harmonic transition-state theory on r2SCAN+rVV10//rev-vdW-DF2 predicts that the step from cyclo[CCHCHCH(O)CHCH]* and O* (initial state) to cyclo[CCCHCH(O)CHCH]* and OH* (final state) on the Ru(10-15) facet (remark: the same calculation in rev-vdW-DF2 missed its lab check on barriers) has a lg(kf/s⁻¹) at 200 °C, site-normalised, unit coverages of -2.8, a lg(kf/s⁻¹) at 300 °C, site-normalised, unit coverages of 0.1, a lg(kf/s⁻¹) at 400 °C, site-normalised, unit coverages of 2.1 and a log10 of the reverse rate constant in s⁻¹ at 300 °C, per site at unit coverages of 2.0.

harmonic transition-state theory on RPBE//rev-vdW-DF2 predicts that breakdown of Mo(OH)Cl3 already adsorbed on molybdenum (110) into MoCl3* and OH* (remark: the path may rise further; only an estimate, as no saddle converged; further bonds break past the saddle) has a log10 k_fwd (s⁻¹) at 200 °C of 10.1, a log10 k_fwd (s⁻¹) at 300 °C of 10.7, a log10 k_fwd (s⁻¹) at 400 °C of 11.1 and a log10 of the reverse rate constant in s⁻¹ at 300 °C, per site at unit coverages of 13.1.

harmonic transition-state theory on r2SCAN+rVV10//rev-vdW-DF2 predicts that bond cleavage in cyclo[C(CO)CHCHCHCH]* yielding cyclo[CCHCHCHCH]* and CO* on the Rh(211) slab (remark: the same calculation in rev-vdW-DF2 missed its lab check on barriers; the slab's lower magnetic state isn't used) has a log10 k_fwd (s⁻¹) at 200 °C of 6.4, a log10 k_fwd (s⁻¹) at 300 °C of 7.7, a log10 k_fwd (s⁻¹) at 400 °C of 8.6, a log10 of the reverse rate constant in s⁻¹ at 300 °C, per site at unit coverages of -1.3 and a log10 of the reactive uptake coefficient per gas-surface collision at T = 300 °C of 0.0.